DFT results

When a Ta(Cd) center in cubic CdTe (total magnetic moment 0 μB for q = +3 and 1 μB for q = +2) is calculated with DD-r2SCAN, the transition level above valence band (+3/+2) is 0.28 eV and the transition level below conduction band (+3/+2) is 1.52 eV. We ran rev-vdW-DF2 on the decomposition of ScI3* to ScI2* + I* over Al/Sc-terminated Al3Sc(111) in the presence of coadsorbed CH3 (8.6 nm⁻²) (1.16 nm² surface supercell) (remark: this method missed its lab check on clean surfaces' barriers; it binds differently on the clean surface) and found that its energy of the transition state less that on the clean surface, both relative to the gas is 3.05 eV. We ran HSE06 ΔSCF on r2SCAN+rVV10 geometries on a surface Hf atom (bonded to 4 F and 4 O; 2.2 Å below the adsorbate-free surface's top heavy atom) beside intact adsorbed XeF2 on F-terminated m-HfO2(-111) (18.3 F nm⁻²) (adsorbed at a surface density of 0.76 × 10¹⁴ per cm²) (remark: its lab check passed, but had no case like this; the surface is metastable, as it has a lower form; a bond of the surface opens; less sure for a transition metal in a compound) and found that its core-level Hf 4f7/2 binding-energy shift (relative to the substrate's own line) is 1.00 eV. When the reaction Al(N(CH3)2)* + H* → Al* + HN(CH3)2* on Al/Cu-terminated η2-CuAl(001) (axes b < c < a) is calculated with harmonic transition-state theory on RPBE//rev-vdW-DF2 (remark: the saddle is only one stage's, and another may be higher; a lower path, on which other bonds change too, may exist; DFT didn't follow the whole path), the log10 of the forward rate constant in s⁻¹ (200 °C, per site at unit coverages) is 1.7, the log10 of the forward rate constant in s⁻¹ (300 °C, per site at unit coverages) is 3.9, the log10 of the forward rate constant in s⁻¹ (400 °C, per site at unit coverages) is 5.4 and the log10 of the backward rate constant in s⁻¹ (300 °C, per site at unit coverages) is 5.1. We ran r2SCAN+rVV10 on Mg-Ge co-doped h-BN-like AlN (8.33% Mg, 8.33% Ge of cation sites), constrained to be planar (zero pressure, one Al40Mg4Ge4N48 SQS) (remark: not checked against measurements) and found that its lattice constant a is 3.310 Å and its lattice constant c is 4.178 Å. When aqueous Ge-Si scission with HF as the etching species (Ge(SiH3)(OH)2-SiH3 cluster for SiGe) (4 extra explicit H2O, [etchant] = 1 M, direct route, no adduct) is calculated with r2SCAN-D4/SMD//B3LYP-D4 (remark: this method missed its lab check; the change with temperature is unreliable; ωB97M-V's barriers for Ge and SiGe are far above those from measured etch rates), the log10 of the Eyring rate per bond in s⁻¹ (80 °C, 1 mol/L of etchant) is -9.4. When the recoil ejection of Ru from the surface of Ru(10-10) without adsorbates (θ = 50° from the outward normal, φ random over open azimuths, highest atom Ru with 8 Ru-Ru surface bonds, E_R = 17.2 eV, 0.92 nm² cell, T = 0 K, one trajectory) is calculated with r2SCAN molecular dynamics, the force pulling the Ru back (at 14.08 fs) is 0.79 eV/Å, the force pulling the Ru back (at 29.16 fs) is 0.15 eV/Å, the force pulling the Ru back (at 42.95 fs) is 2.11 eV/Å, the force pulling the Ru back (at 58.91 fs) is 3.07 eV/Å, the force pulling the Ru back (at 77.38 fs) is 2.66 eV/Å and the force pulling the Ru back (at 100.45 fs) is 2.21 eV/Å. When a C atom (in C3NiO3; bonded to O and Ni, and to Rh of the surface; one of 2 alike) of the adsorbed product of the step Ni(CO)4 → Ni(CO)3* + CO* on uncovered (111) face of rhodium (adsorbed at a surface density of 1.01 × 10¹⁴ per cm²) is calculated with r2SCAN+rVV10 (remark: the product may have lower forms), the bond length C-O is 1.17 Å, the bond length C-Ni is 1.95 Å, the bond length C-Rh (to the surface) is 1.93 Å and the height above the adsorbate-free surface's top heavy atom is 2.1 Å.